First-principles data

Compound  System  Functional  Remark  Result
defect complex of C_O and H near the interface of amorphous SiO2 on amorphous InGaZnO4  1.2 Å into the amorphous SiO2 from interface 1  HSE06  one site in one model; its depth differs with its charge; not checked against measurements  binding energy E_b referenced to an isolated H atom, positive for a bound state, with the defect charge unchanged at +1 4.44 eV
B on Si's site with added H near the interface of SiO2 on Si(001) (model 2)  8.0 Å into the Si from interface 1  r²SCAN  one site in one model; not checked against measurements  binding energy E_b referenced to an isolated H atom, positive for a bound state, with the defect charge unchanged at -1 1.13 eV; binding energy relative to an isolated H atom with the Fermi level at the Si valence band maximum (positive = bound) 2.15 eV; dissociation energy to release a free H atom with the Fermi level at midgap of Si (positive if bound) 1.77 eV; energy gained on binding a free hydrogen atom when the Fermi level lies at the conduction band minimum of silicon 1.39 eV
an N vacancy with added H near the interface of Al2O3 on GaN(0001)  1.5 Å into the GaN from interface 1, the Ga face, (0001), of GaN against Al2O3  r²SCAN  one site in one model; the defect moves or rebonds away from this site; includes a wider rearrangement of the stack; not checked against measurements  binding energy E_b referenced to an isolated H atom, positive for a bound state, with the defect charge unchanged at +1 0.50 eV
defect complex of Si_Hf and H near the interface of amorphous HfO2 on amorphous InGaZnO4  2.6 Å into the amorphous HfO2 from interface 1  HISS  one site in one model; includes a wider rearrangement of the stack; not checked against measurements  binding energy of H relative to a free H atom (positive if bound), Fermi level at the VBM of amorphous InGaZnO4 6.07 eV; binding energy E_b referenced to an isolated H atom, positive for a bound state, for the Fermi level at the middle of the amorphous InGaZnO4 band gap 4.29 eV
Al on Si's site with added H near the interface of nitrided SiO2 on 4H-SiC(11-20)  2.1 Å into the 4H-SiC from interface 1  HISS  one site in one model; its depth differs with its charge; not checked against measurements  binding energy E_b referenced to an isolated H atom, positive for a bound state, with the defect charge unchanged at 0 4.46 eV; H binding energy E_B w.r.t. the free atom in the p-type limit (E_F at the VBM of 4H-SiC, positive means bound) 4.46 eV; energy released on binding a free H atom with the Fermi level in the middle of the 4H-SiC band gap 3.10 eV; binding energy with respect to free atomic hydrogen for a Fermi level at the 4H-SiC conduction-band edge (positive means favourable) 1.26 eV